Relaxed structures from a DFT study of Hf on Ga's site next to In on Ga's site in Ga2O3 (C2/m); on the Ga site with 6 O at 1.94 to 2.07 Å

They can include metastable forms, forms that only their symmetry keeps from distorting, and reference structures, such as a clean host or a free molecule. Many lattices were held, and may come from another functional. Learned potentials proposed many of the starting structures, and made any amorphous part.

A supercell with the defect (66 Ga, 1 Hf, 1 In and 102 O atoms, charge +1), relaxed in r2SCAN:
170
Lattice="-3.3507 -4.5598 -11.2842 -1.3888 -12.1593 5.641 -10.8679 6.0797 -5.6454" pbc="T T T"
Ga -13.512 1.517 -15.266
O -13.028 -4.567 -13.496
O -13.058 -1.514 -13.494
O -13.032 1.525 -13.495
Ga -10.167 -3.047 -12.954
Ga -10.174 -0.016 -12.955
O -9.168 -4.563 -12.66
O -9.174 -1.528 -12.66
Ga -13.401 -6.079 -12.334
Ga -13.374 -3.048 -12.343
Ga -13.388 0.007 -12.333
O -11.5 -3.046 -11.652
O -11.502 -6.091 -11.645
O -5.381 -4.561 -11.641
O -11.504 0 -11.648
O -13.54 -1.536 -10.952
O -13.571 -7.604 -10.932
O -7.424 -6.078 -10.946
O -13.561 -4.569 -10.938
O -7.438 -3.048 -10.936
Ga -11.692 -7.598 -10.25
Ga -11.686 -4.548 -10.258
Ga -11.671 -1.513 -10.253
Ga -11.702 -10.653 -10.25
Ga -5.542 -6.084 -10.242
Ga -5.545 -3.052 -10.245
Ga -11.674 1.521 -10.242
O -3.644 -6.081 -9.903
O -9.784 -4.536 -9.933
O -9.775 -1.505 -9.926
O -9.772 1.519 -9.923
O -9.772 -7.602 -9.848
Ga -8.799 -9.162 -9.711
Ga -8.79 -6.048 -9.71
Ga -8.779 -3.019 -9.641
Ga -8.776 0.005 -9.616
O -12.051 -12.161 -9.08
O -12.057 -9.131 -9.106
O -5.923 -7.603 -9.07
O -12.053 -6.071 -9.108
O -5.911 -4.567 -9.09
O -12.051 -3.03 -9.094
O -5.916 -1.543 -9.079
O -12.054 0.004 -9.09
O -12.043 3.037 -9.078
O -8.33 -9.224 -7.922
O -8.31 -5.994 -7.915
O -8.331 -2.99 -7.866
O -8.309 -12.193 -7.85
O -8.304 0.019 -7.848
Ga -5.435 -13.681 -7.305
Ga -5.435 -10.648 -7.307
Ga -11.656 -9.167 -7.332
Ga -5.344 -7.614 -7.328
Ga -11.661 -6.039 -7.329
Ga -5.437 -4.544 -7.325
Ga -11.588 -3.02 -7.317
Ga -5.448 -1.523 -7.307
Ga -11.583 0.01 -7.313
Ga -11.568 3.042 -7.305
O -10.695 -7.605 -7.061
O -4.443 -12.162 -7.007
O -10.578 -10.638 -7.031
O -4.411 -9.148 -7.012
O -4.441 -6.059 -6.991
O -10.597 -4.556 -7.045
O -4.441 -3.034 -7.014
O -10.586 -1.507 -7.023
O -10.577 1.521 -7.018
O -10.571 4.561 -7.023
Hf -8.698 -7.613 -6.775
Ga -8.659 -13.711 -6.69
Ga -8.676 -10.725 -6.674
Ga -8.699 -4.464 -6.702
Ga -2.543 -3.04 -6.685
Ga -8.681 -1.483 -6.69
Ga -8.672 1.528 -6.681
O -6.806 -4.475 -6.054
O -6.771 -13.687 -5.997
O -6.783 -10.649 -6.003
O -12.916 -9.123 -5.988
O -6.72 -7.691 -6.046
O -12.922 -6.075 -5.983
O -6.781 -1.499 -6.001
O -6.778 1.527 -5.998
O -8.83 -12.177 -5.284
O -8.839 -9.152 -5.274
O -8.939 -6.056 -5.319
O -2.677 -4.545 -5.302
O -8.85 -3.008 -5.297
O -2.707 -1.52 -5.283
O -8.838 0.013 -5.29
O -8.833 3.041 -5.289
Ga -6.931 -12.198 -4.592
Ga -6.898 -9.199 -4.569
Ga -13.086 -7.602 -4.59
Ga -6.94 -2.975 -4.606
Ga -6.944 0.027 -4.601
Ga -6.949 3.042 -4.595
In -6.899 -6.061 -4.531
O -5.03 -15.205 -4.266
O -5.026 -12.172 -4.267
O -4.997 -9.133 -4.255
O -11.166 -7.611 -4.293
O -11.183 -4.533 -4.274
O -5.026 -3.048 -4.264
O -11.17 -1.509 -4.269
O -5.038 0.005 -4.274
O -11.166 1.525 -4.266
O -4.86 -6.086 -4.226
Ga -4.029 -13.69 -3.972
Ga -4.011 -10.665 -3.971
Ga -10.175 -9.126 -3.956
Ga -3.945 -7.642 -3.956
Ga -10.237 -6.064 -3.959
Ga -3.956 -4.525 -3.96
Ga -10.171 -3.024 -3.976
Ga -4.045 -1.513 -3.983
Ga -10.17 0.005 -3.979
Ga -10.161 3.039 -3.986
O -7.289 -10.692 -3.43
O -7.339 -7.754 -3.379
O -7.358 -4.394 -3.366
O -7.296 -1.481 -3.441
O -7.307 1.531 -3.437
O -3.546 -13.684 -2.2
O -3.543 -10.658 -2.196
O -9.706 -9.119 -2.195
O -3.531 -7.623 -2.176
O -9.685 -6.077 -2.213
O -3.529 -4.547 -2.184
O -9.709 -3.034 -2.203
O -3.548 -1.52 -2.216
O -3.551 1.509 -2.213
Ga -6.826 -10.654 -1.652
Ga -6.824 -1.515 -1.673
Ga -6.817 -7.632 -1.622
Ga -6.818 -4.524 -1.625
O -5.831 -12.172 -1.369
O -5.815 -9.146 -1.351
O -5.836 -6.078 -1.435
O -11.958 -4.562 -1.377
O -5.812 -3.017 -1.32
Ga -3.917 -6.087 -1.057
Ga -3.899 -3.031 -1.054
Ga -3.909 -0.005 -1.061
Ga -3.935 -12.169 -1.035
Ga -3.915 -9.136 -1.032
Ga -10.058 -7.597 -1.048
Ga -10.054 -4.554 -1.049
O -8.171 -7.603 -0.35
O -2.037 -6.076 -0.35
O -2.036 -9.12 -0.346
O -8.161 -4.556 -0.343
O -2.027 -3.034 -0.344
O -10.226 -6.085 0.342
O -4.087 -4.564 0.335
O -4.095 -10.639 0.362
O -4.098 -7.592 0.357
Ga -2.207 -7.595 1.047
Ga -2.2 -4.565 1.044
Ga -2.221 -10.627 1.058
O -6.44 -6.112 1.329
O -6.432 -9.125 1.374
Ga -5.431 -10.64 1.661
Ga -5.426 -7.616 1.662
O -2.549 -12.158 2.207
O -2.575 -9.109 2.211
O -2.566 -6.074 2.208
Ga -2.089 -12.159 3.982
